DFT (r2SCAN) gives Au2SrZn2 (No. 139) a cell parameter a of 4.260 Å, a c-axis length of 11.75 Å, a calculated density of 9.535 g/cm3, an average nearest-neighbor distance of 2.761 Å and a minimum interatomic distance of 2.620 Å. M08-SO gives CsAlTe3 (P21/c) a computed widest DOS gap near the Fermi level EF of 4.099 eV and a computed HOMO-LUMO gap of 4.099 eV.